Calculated properties

We ran MACE-MPA-0 (machine-learned potential) on the Ca-Mg-Pd compound CaMg₄Pd₂ in P4₂/mnm and found that its B_0 is 52 GPa.
When Ga₄AlIn₅P₄Sb₆ in Cm is calculated with PET-OMat-S (machine-learned potential), the B_0 is 48 GPa.
We ran PBEsol on zinc tantalum niobium nitride (Zn₂TaNb₃N₈) in R3̄m and found that its B_0 is 216 GPa.
When the Pd-Ni-Cu compound PdNiCu₂ in R3̄m is calculated with SevenNet-l3i5 (machine-learned potential), the B_0 is 183 GPa.
We ran MACE-MPA-0 (machine-learned potential) on barium scandium copper selenide (BaScCuSe₃) in Cmcm and found that its B_0 is 46 GPa.
We ran EAM (force field) on the Ta-Co-Ni-Al compound TaCoNiAl in F4̄3m and found that its B_0 is 132 GPa.
We ran PBEsol on ScSeS in C2/m and found that its B_0 is 54 GPa.
When potassium magnesium copper selenide (KMgCuSe₂) in P2/c is calculated with r2SCAN, the B_0 is 21 GPa.
We ran PET-OMat-S (machine-learned potential) on the Ti-Ta-Ru compound Ti₅TaRu₆ in Immm and found that its B_0 is 212 GPa.
We ran SevenNet-0 (machine-learned potential) on the Ti-Co compound Ti₃Co in Imm2 (remark: doubtful: it relaxed to a cell whose proportions differ from the given one's by over 8%) and found that its B_0 is 128 GPa.
When beryllium zinc telluride (BeZn₂Te₃) in P3m1 is calculated with HSE06, the B_0 is 51 GPa.
We ran MEAM (force field) on the Mn-Fe-Co compound MnFe₃Co₃ in R3m and found that its B_0 is 181 GPa.
We ran PET-OMAD-S+D3(BJ) (machine-learned potential) on Al2SnBr6 in R3 and found that its B_0 is 13 GPa.
We ran PBEsol on Hf₂Zr₂CN in Cmmm and found that its B_0 is 187 GPa.
We ran PET-OMAD-S (machine-learned potential) on the Y-Pt-Al-Ga compound Y₂Pt₁₀Al₃Ga in Amm2 and found that its B_0 is 182 GPa.
We ran r2SCAN on cesium copper fluoride (CsCuF₃) in I4/mcm and found that its B_0 is 36 GPa.